Calculated properties

Within r2SCAN+rVV10, an M-phase (P21/c) Hf0.5Zr0.5O2 (001) film with 6 layers of metal ions and vacuum on both sides (2×1 lateral cell, Hf and Zr alternating plane by plane, bare surfaces, 2 La on Hf sites and 1 O vacancy per 53 Å² cell, dopants in the middle layers) (remark: not checked against measurements) is found to have an ECN_av(La) of 7.1, an avg. bond length (La) of 2.445 angstrom, an average Bader charge of La of 2.16 e, a shortest La–La distance of 4.80 angstrom, a d_min(La–V_O) of 2.21 angstrom and a mean per-bond change in bond vector at large distances from the dopants of 0.11 angstrom.
an M-phase (P21/c) HfO2 (-111) film with 6 layers of metal ions and vacuum on both sides (with 2 H2O taken up on each face, doped with 1 La for Hf and 1 interstitial H per 44 Å² cell, dopants in the outermost cation layer) was studied in r2SCAN+rVV10 (remark: not checked against measurements), where its ECN_av(La) equals 5.8, its avg. bond length (La) equals 2.433 angstrom, its average Bader charge of La equals 2.21 e, its d_min(La–H) equals 2.54 angstrom and its mean per-bond change in bond vector at large distances from the dopants equals 0.00 angstrom.